Simulation summary

Calculations on a neutral Ti-on-Hf antisite in Ti2HfN3 [I4/mmm] (30 atoms per supercell) with DFT (LDA) yield a mean density of states in a window of roughly ±0.4 eV centred on EF of 0.403 states/eV per atom. With PW91, we obtain for a sheet of Nb2PdSe3S3 a mean density of states in a window of roughly ±0.4 eV centred on EF of 0.194 states/eV per atom. With DFT (r2SCAN), we obtain for substitutional Ga on the Co site (next to 6 Co, 3 Fe and 3 Ni) in Ni3Co4Fe [P3m1] (Ga doping level: 25%) a mean density of states in a window of roughly ±0.4 eV centred on EF of 0.865 states/eV per atom, a spin polarization near the Fermi level of -65.12 %, a net spin magnetic moment per cell of 9.954 μB and a highest spin moment of any atom of 2.595 μB. Calculations on the neutral S vacancy (site 4 of 4) in Mo3NbS8 [P-6m2] (36 atoms per supercell) with optB88-vdW yield a mean density of states in a window of roughly ±0.4 eV centred on EF of 0.211 states/eV per atom. With DFT (r2SCAN), we obtain for TiVO4 [I-4m2] (remark: doubtful) a mean density of states in a window of roughly ±0.4 eV centred on EF of 0.429 states/eV per atom and a spin polarization near the Fermi level of 99.39 %. With DFT-PBEsol, we obtain for a neutral Si-on-Ge antisite (site 1 of 2) in Si2CGe [P3m1] (32 atoms per supercell) a mean density of states in a window of roughly ±0.4 eV centred on EF of 0.178 states/eV per atom. Calculations on GaVO3 [R32] with DFT-PBEsol yield a mean density of states in a window of roughly ±0.4 eV centred on EF of 0.415 states/eV per atom, a spin polarization near the Fermi level of 98.28 % and a highest spin moment of any atom of 1.826 μB. With DFT (r2SCAN), we obtain for the neutral C vacancy in NbTi3CN3 [R3m] (32 atoms per supercell) a mean density of states in a window of roughly ±0.4 eV centred on EF of 0.403 states/eV per atom. With optB88-vdW, we obtain for Bi substituting for Si (site 4 of 4) in Ti3PdSi4 [Pm] (25% Bi) a mean density of states in a window of roughly ±0.4 eV centred on EF of 0.610 states/eV per atom. Calculations on the neutral Y vacancy in In3YN4 [Pm-3m] (32 atoms per supercell) with WC yield a mean density of states in a window of roughly ±0.4 eV centred on EF of 0.572 states/eV per atom. Calculations on a neutral C interstitial in W2NbHfC3 [R3m] (28 atoms per supercell) with r²SCAN+SOC yield a mean density of states in a window of roughly ±0.4 eV centred on EF of 0.319 states/eV per atom. Calculations on neutral C in an interstitial position in Al8MoTi3 [Imm2] (24 atoms per supercell) with DFT-PBEsol yield a mean density of states in a window of roughly ±0.4 eV centred on EF of 0.515 states/eV per atom. With DFT (r2SCAN), we obtain for the neutral Ti vacancy (site 1 of 2) in ordered Hf0.2Ti0.8N [R-3m] (40 atoms per supercell) a mean density of states in a window of roughly ±0.4 eV centred on EF of 0.372 states/eV per atom. With DFT (r2SCAN), we obtain for a sheet of WNbTe2Se2 (remark: doubtful) a mean density of states in a window of roughly ±0.4 eV centred on EF of 0.500 states/eV per atom. Calculations on a neutral Te interstitial in NbV2Te6 [C2/m] (27 atoms per supercell) with DFT-PBEsol yield a mean density of states in a window of roughly ±0.4 eV centred on EF of 0.655 states/eV per atom, a spin polarization near the Fermi level of 5.86 %, a net spin magnetic moment per cell of 2.297 μB and a highest spin moment of any atom of 1.732 μB. With LAK, we obtain for RuPdSi4 [R-3m] a mean density of states in a window of roughly ±0.4 eV centred on EF of 0.340 states/eV per atom.